Calculations on BaCa2ZnSe4 in Cmcm with r²SCAN+rVV10 yield a ΔH_f of -1.95 eV/atom.
With r²SCAN, we obtain for La4NiAg in P21/m (remark: metallic, and in good metals electrons carry most of the heat) a B/G of 2.36, a longitudinal acoustic velocity of 2.81 km/s, a shear-wave speed c_s of 1.46 km/s, an average sound velocity of 1.63 km/s, a characteristic Debye temperature Θ of 156 K and a theoretical minimum κ_L of 0.33 W m⁻¹ K⁻¹.